Computed values

crystal  space group  system  experiment  functional  result
ordered AgTe₀.₅S₀.₅  Cmc2₁  -  -  DFT-r2SCAN  density of electronic states g(E) within roughly 0.2 eV on either side of the Fermi level 0.105 states/eV per atom
Ge₂SnC₂  Ima2  -  -  DFT-PBEsol  density of electronic states g(E) within roughly 0.2 eV on either side of the Fermi level 0.379 states/eV per atom
RuPt6Ag3  P3m1  -  -  DFT-r2SCAN  density of electronic states g(E) within roughly 0.2 eV on either side of the Fermi level 0.927 states/eV per atom
PtRb₂F₅  P4/mmm  -  -  DFT-r2SCAN  density of electronic states g(E) within roughly 0.2 eV on either side of the Fermi level 0.059 states/eV per atom
AlGa₃NSb₃  R3m  -  -  DFT (LDA)  density of electronic states g(E) within roughly 0.2 eV on either side of the Fermi level 0.167 states/eV per atom
NiRuTiSi₃  R3m  -  -  DFT-PBEsol  density of electronic states g(E) within roughly 0.2 eV on either side of the Fermi level 0.447 states/eV per atom
Cr₂La₂C₃  C2/m  -  -  GAM  density of electronic states g(E) within roughly 0.2 eV on either side of the Fermi level 0.724 states/eV per atom
Mn₃Si  Pm-3n  P = 4 GPa  Mn3Si (DO3, Fm-3m) at ambient pressure: ordered moment 1.7 μB (for Mn, B site, neutron diffraction)  OFR2  density of electronic states g(E) within roughly 0.2 eV on either side of the Fermi level 1.257 states/eV per atom; DOS spin polarization near EF 43.92 %; largest single-site spin moment (m_max) 0.737 μB
NiTi  P4/nmm  -  -  DFT-HSE06  density of electronic states g(E) within roughly 0.2 eV on either side of the Fermi level 0.802 states/eV per atom; mean Fermi speed 2.878 10⁵ m/s
ZnCu₂Hf  P4/mmm  -  -  DFT-r2SCAN  density of electronic states g(E) within roughly 0.2 eV on either side of the Fermi level 0.634 states/eV per atom; mean Fermi speed 5.114 10⁵ m/s; second-order elastic constant C11 128.5 GPa; second-order elastic constant C12 140.2 GPa; second-order elastic constant C13 121.5 GPa; second-order elastic constant C33 172.7 GPa
cubic Laves phase YCo2  Fd-3m  -  -  DFT (LDA)  density of electronic states g(E) within roughly 0.2 eV on either side of the Fermi level 1.417 states/eV per atom; largest single-site spin moment (m_max) 0.000 μB
In₄IrSc₅  P4/mmm  -  -  vdW-DF-C09  density of electronic states g(E) within roughly 0.2 eV on either side of the Fermi level 0.823 states/eV per atom